DFT results

Compound	Space group	Functional	Theoretical VBM–CBM gap [eV]
ZrGeO$_{4}$	Cmmm, #65	DD-PBE0	3.56
Mg$_{2}$ZnAs$_{2}$	P3m1, #156	DFT (LDA)	0.39